Computed values

As measured, ZnGeAs2 (I-42d) has a band gap of 1.15 eV. At the HSE06 level, chalcopyrite ZnGeAs2 (I-42d) shows a calculated minimum vertical band gap of 0.994 eV. At the r²SCAN level, AlHCl (I4/mmm) (remark: without LO-TO splitting) shows a highest optical phonon frequency at Γ of 4401 cm^-1. At the HSE06 level, Ni3In2Ge (P6/mmm) (biaxially strained by -0.8% in the (11-20) plane) shows a calculated band-gap energy of 0.0 eV. According to PBEsol, VMnAl2 (F-43m) has a νH of 0.343, an aggregate compressional wave velocity VP of 7.051 km s⁻¹, a vt (polycrystal) of 3.446 km s⁻¹ and a θD^el of 495.3 K. At the AM05 level, Nb4Mo (I4/m) shows a density of states N(E) averaged over approximately EF ± 0.2 eV of 1.131 states/eV per atom. According to PBEsol, SrGeV2O8 (P-3) (remark: doubtful) has a hole eff. mass (directional harmonic avg.) of 2.340 m_0. According to optB88-vdW, TiCr2Mn (F-43m) has a volume of 12 Å3/atom. According to PBEsol, Ba5Se4Te (I4/m) has a static refractive index n(0) averaged over directions of 2.382. According to rev-vdW-DF2, 2H-TaS2 (P63/mmc) has a density of states N(E) averaged over approximately EF ± 0.2 eV of 0.784 states/eV per atom. According to LDA, KN3 (R-3m) (+4.5% shear strain between [1-100] and [11-20]) has a calculated minimum vertical band gap of 4.241 eV. At the rVV10 level, methane (CH4) (I-43m) (external pressure of 1 GPa) (remark: doubtful: the pseudopotential, basis or grid may have caused an error) shows a lowest zone-center optical phonon frequency (negative if imaginary) of 213.6 cm^-1. According to r²SCAN, Hf3CO2 (Immm) (under biaxial strain of +2% in the (001) plane, other dimensions fixed) has a lowest zone-center optical phonon frequency (negative if imaginary) of 74.19 cm^-1.